First-principles data

We ran r2SCAN on beryllium ammonium phosphate (NH$_{4}$BePO$_{4}$) (No. 33) and found that its strongest Raman line is 3127 cm-1, its strongest Raman line percent of area is 11, its strongest Raman line efficiency is 28 ×10⁻⁹ per cm per sr, its total Raman efficiency is 260 ×10⁻⁹ per cm per sr and its mean electronic permittivity is 2.47. We ran r2SCAN with spin–orbit coupling on copper(I) orthovanadate (Cu$_{3}$VO$_{4}$) (No. 121) (remark: The undoped crystal's own electrons and holes change the coefficient by 10 μV/K or more up to 10²⁰ per cm³ at 600 K and up to 10²⁰ at 900 K, and the second set's often at heavier doping and lower temperature too. Those values, of which some even have their sign reversed, hang on the gap, and on giving electrons and holes the same relaxation time. r2SCAN usually makes a gap too narrow. HSE06 gives these bands a gap of 1.79 eV) and found that its undoped conductivity over relaxation time (300 K) is 0.0011 ×10¹⁸ per Ω m s, its undoped conductivity over relaxation time (600 K) is 0.19 ×10¹⁸ per Ω m s and its undoped conductivity over relaxation time (900 K) is 1.3 ×10¹⁸ per Ω m s.